r2SCAN meta-GGA gives H at the coincidence interface of Al(111) with Al2-terminated α-Al2O3(0001) (one solute atom per 0.83 nm², with Al2O3 strained 2.8% and 2.8% to fit a 3:1 surface-cell match at 30° rotation) (remark: not checked against measurements; an idealized interface, with no sites tried inside the Al2O3; the interface's composition is only metastable) a segregation energy from an interstitial site in bulk Al (negative if bound) (most stable site) of -0.73 eV.
RPBE gives an adsorbed Hf atom on Al/Hf-terminated HfAl(001) (CrB type) (surface reconstruction not considered) (remark: not checked against measurements; its lowest form is Hf on Al's site plus Al adatom; uses lower magnetic states in which it wasn't relaxed; this ideal face wouldn't be stable in equilibrium) an effective formation energy (against the bulk, stoichiometric crystal at 300 °C) of 0.04 eV.
PBE0-D3(BJ) gives gaseous ZnEt2(PMe3) a Zn-C distance (centre to ligand) of 1.973 Å, a Zn-P distance (centre to ligand) of 2.696 Å, an intrinsic atomic orbital charge on the central Zn of 1.19 e and a Bader charge on the central Zn of 0.79 e.
r2SCAN+rVV10 predicts that HfO2:Ba (3.12 cat%) in the monoclinic P21/c phase with compensating V_O on 1.56% of sites (Hf31BaO63 SQS supercell, one configuration, matched to the polar phase's (111) plane at 0% biaxial strain, own lowest-energy orientation) (remark: the monoclinic phase is strongly distorted) has a density of 9.834 g/cm³ and an effective polar phonon frequency of 275 cm-1.
PBE0-D3(BJ)/SMD//B3LYP-D4 predicts that neutral aqueous hydrolysis of the Si–O linkage in a Si(NHSiH3)(OSiH3)(OH)-OSiH3 cluster representing silicon oxynitride (associative route in pure H₂O, 3 explicit waters in addition to the reactants) (remark: this method missed its lab check; in ωB97M-V/SMD it lies below a neighboring minimum, so is no barrier from that side) has a Gibbs energy of the first transition state relative to the separated reactants (Si-O forms, 25 °C) of 50.3 kJ/mol, a Gibbs energy of the second transition state relative to the separated reactants (H transfer, 25 °C) of 74.3 kJ/mol, a Gibbs energy of the third transition state relative to the separated reactants (H transfer, 25 °C) of 74.4 kJ/mol and a Gibbs energy of the fourth transition state relative to the separated reactants (Si-O breaks, 25 °C) of 75.4 kJ/mol.
r2SCAN+rVV10 gives an isolated Al adatom on clean β-Si3N4(0001) (not reacted with the substrate) (remark: this method missed its lab check; the program warned about an electronic state; the surface is metastable, as it has a lower form) a binding energy against the free atom (positive if bound) of 5.18 eV.
HSE06 hybrid DFT predicts that an O–Hf defect pair (O_i–Hf_In) in Ga1 In1 O4 Zn1 (P2/m) (Ga and Zn ordered in rows, charge +2, spin 1/2, on the In site with 6 O at a mean 2.19 Å, about Cs symmetry, nucleus: Ga with 5 O at 1.86 to 2.22 Å, 2.22 Å from the atom with the most spin) (remark: the isotropic part lacks core polarization) has an isotropic ⁶⁹Ga hyperfine coupling a of 1.11 MHz and an axial ⁶⁹Ga hyperfine coupling b (A∥ = a + 2b) of 0.48 MHz.
transition-state theory on r2SCAN+rVV10 predicts that the reaction B-C + H2 → B-H + H-C of one molecule with one B-C bond in amorphous SiBCN with 8% H (modelled as Si28B24N54C8H10) (at one 1.55 Å bond picked as typical, with the attacked B bonded to 2 N and 1 C, and the leaving C to 2 B and 2 Si at angles of 99°, 111° and 118° to the bond) (remark: not checked against measurements; the glass is a bond-switching model; other bonds change too; no tunnelling or back reaction) has a log10 of the prefactor in s⁻¹ (including the zero-point term, 25 °C) of 10.9, a log10 of the prefactor in s⁻¹ (including the zero-point term, 400 °C) of 11.1 and a log10 of the prefactor in s⁻¹ (including the zero-point term, 900 °C) of 11.0.
TASK on r2SCAN geometries gives rhombohedral (R3m) InGaZnO4 in which 6.25% of the In is replaced by Sn ([Sn] = 7.7×10²⁰ cm⁻³) (non-SOC calculation, crystal with distinct Ga and Zn layers, ordered array of charge-neutral dopants, undoped lattice constants from r2SCAN) (remark: not checked against measurements) a band velocity relative to the undoped band's (corrected for the array's band folding, at the Fermi surface) of 0.98, a spectral weight kept by the unfolded band (at the Fermi surface) of 97 %, a share of the band on Sn (at the Fermi surface) of 3.6 % and a share of the band on the replaced atom before doping (at the Fermi surface) of 1.7 %.
r2SCAN+rVV10 gives one Ta atom on free-standing monolayer 1T-PtS2 with one S vacancy in the upper face (where it lands from above) a Bader charge of Ta of 2.00 e, a Hirshfeld moment of Ta of 0.06 μB, a net spin moment of 1 μB, a shortest Ta-Pt distance of 2.38 Å and a shortest Ta-S distance of 2.43 Å.
RPBE//rev-vdW-DF2 gives the reaction SiH3N(C(CH3)(NCH3))(CH3)* → Me-amd* + SiH3* on Sc/Si-terminated ScSi(010) (axes c < a < b) (Me-amd: N,N'-dimethylacetamidinate) (remark: it probably has a faster way to split) an activation barrier from the adsorbed reactant of 0.14 eV and an energy of the transition state relative to the gas-phase reactant of -0.74 eV.
r2SCAN+rVV10 gives B1 MgO with 2 substitutional Be on the Mg sublattice per 16-formula-unit supercell (one quasi-random cell, (001) film at 0% biaxial strain, space group Cm) (remark: not checked against measurements) an effective coordination number of Mg of 5.9, a largest displacement of Mg from its ideal site of 0.12 Å and a largest displacement of O from its ideal site of 0.20 Å.
PBEsol ΔSCF on r2SCAN+rVV10 geometries gives a surface Ru atom (bonded to 6 Al and 4 Ru, and to F and Ta of the adsorbate; 0.1 Å above the adsorbate-free surface's top heavy atom; one of 2 alike) beside intact adsorbed TaF5 on clean RuAl(110) surface (surface coverage 1.00 nm⁻²) (remark: its lab check passed, but had no case like this; its calibration, in a metal, may not carry over) a core-level Ru 3d5/2 binding energy (from the Fermi level, calibrated to one measured line) of 278.86 eV.
LAK with a full core hole on r2SCAN geometries predicts that an O atom (neighbours In at 2.15 Å (which has 5 O), In at 2.17 Å (6 O), In at 2.18 Å (6 O), In at 2.45 Å (6 O)) in non-crystalline In–Ga–Zn oxide with [In]:[Ga]:[Zn] = 2:1:1 (sample 4, generated by quenching, no defect introduced, smeared by 1 eV, energy axis anchored to the peak position measured for ZnO) (remark: such values missed their lab check; a learned potential made the glass) has an onset of the O K-edge absorption (where the cross-section reaches 0.25 Mb) of 531.44 eV, a centroid of the O K-edge absorption (over 528 to 548 eV) of 538.41 eV, a peak energy of the O K-edge absorption (1st of 3 peaks) of 533.0 eV, a peak energy of the O K-edge absorption (2nd of 3 peaks) of 538.4 eV and a peak energy of the O K-edge absorption (3rd of 3 peaks) of 543.1 eV.
HSE06 on r2SCAN+rVV10 geometries predicts that a freestanding (100)-oriented brookite (Pbca) TiO2 film 6 cation layers thick (Miller indices referred to a 9.2 × 5.4 × 5.1 Å cell, under +2% biaxial strain, clean surfaces) (remark: not checked against measurements; these methods wrongly put other TiO2 phases below rutile) has an energy relative to the bulk rutile (P42/mnm) phase without strain of 230.1 meV per cation and an energy of the equally strained crystal that it was cut from relative to the bulk rutile (P42/mnm) phase without strain of -14.2 meV per cation.
transition-state theory on optB88-vdW//r2SCAN+rVV10 predicts that the reaction O-H* + MoO2Cl2 → O-MoO2Cl* + HCl at a full inhibitor layer of (dimethylamino)trimethylsilane (bound by SiMe3(NMe2) + H* → SiC3H9* + C2H7N; 3.0 per nm²) on hydroxylated monoclinic ZrO2(-111), with 4.5 bridging OH per nm² (1.33 nm² cell, gas at 10 Pa) (remark: not checked against measurements; from a constrained structure, not a true saddle; the top may be a constrained point on the way into the layer; with estimated vibrations) has a log10 of the net rate per site in s⁻¹, ignoring competing reactions (250 °C) of -10.0, a log10 of the net rate per site in s⁻¹, ignoring competing reactions (400 °C) of -8.1 and a log10 of the net rate per site in s⁻¹, ignoring competing reactions (550 °C) of -6.8.
HSE06 hybrid DFT gives near-interfacial V_O defect with one Cl atom added, a-Al2O3 on a-InGaZnO4 (d_int = 5.1 Å (in a-Al2O3, from interface #1)) (remark: one site in one model) a net spin moment (charge state +1) of 0.00 μB, a length of the Cl atom's shortest bond, to Al (charge state +1) of 2.256 Å and an intrinsic atomic orbital (IAO) charge of the Cl atom (charge state +1) of -0.07 e.
PBE0-D3(BJ) gives gaseous Cu(hfac)(NH3) (hfac: hexafluoroacetylacetonato) a shortest Cu-O distance (centre to ligand) of 1.864 Å, a longest Cu-O distance (centre to ligand) of 2.184 Å, a Cu-N distance (centre to ligand) of 1.920 Å, an intrinsic atomic orbital charge on the central Cu of 0.65 e and a Bader charge on the central Cu of 0.66 e.
BEEF-vdW on rev-vdW-DF2 geometries predicts that an ordered monolayer of the phosphonic acid C18H39O3P (R-PO(OH)2 → RPO3H* + ½ H2, R = octadecyl) on adsorbate-free Ta(110) surface (2-molecule cell, 5.21 molecules/nm²) (remark: this kind of calculation missed its lab check; such changes were mostly too negative) has a change in work function on coating of -2.79 eV.
rev-vdW-DF2 gives a single Pt dopant replacing a host atom 4.5 Å under the Pd(111) surface (remark: this method missed its lab check on pure metals) a substitution energy (Pt taken from solid Pt, Pd returned to solid Pd) of -0.10 eV.
CCSD(T)//ωB97X-D3(BJ) gives gaseous Se(NH2)(NEtMe) (name: amido(ethylmethylamido)selenium) (remark: not checked against measurements; the ion is at best metastable) an adiabatic ionization energy of 7.38 eV, an adiabatic electron affinity (the anion is in loosely held pieces) of -0.13 eV and an anion vertical detachment energy (the anion is in loosely held pieces) of 2.12 eV.
DD-PBE0 predicts that N on O's site in amorphous In-Ga oxide (In:Ga = 3:1) (at an O site originally bonded to Ga at 1.84 Å, Ga at 1.88 Å, In at 2.18 Å) (remark: a learned potential made the glass; not checked against measurements, and a related check on crystals missed; a single hole may be bound too weakly; one site in one model) has a transition level below conduction band (+1/0) of 0.64 eV, a transition level below conduction band (0/-1) of 0.90 eV, a transition level above valence band (+1/0) of 2.36 eV and a transition level above valence band (0/-1) of 2.10 eV.
one-shot HSE06 on r2SCAN+rVV10 orbitals and geometries predicts that a freestanding Al2O3 thin film with (100) surfaces and 6 cation layers derived from the bulk θ structure (C2/m) (indexed on a 11.8 × 2.9 × 5.6 Å cell, 2×1 cell, with 1 × (O replaced by 2 F) on each face per 33 Å² cell) (remark: this method missed its lab check; the k-mesh can miss a band edge) has an ionisation energy (from the bulk band edge, mean of both faces) of 10.25 eV.
PBEsol + a Boltzmann size-effect model gives MoPt2 (Immm) ((110) top surface, current along [1-11], single crystal with fully diffuse surfaces) (remark: not checked against measurements; its bulk resistivity comes from a calculation that missed its lab check; the lattice has imaginary phonons at 295 K in one or more functionals) a thin-film resistivity at 295 K (5 nm thick) of 38.2 μΩ cm, a thin-film resistivity at 295 K (10 nm thick) of 30.2 μΩ cm and a thin-film resistivity at 295 K (20 nm thick) of 26.1 μΩ cm.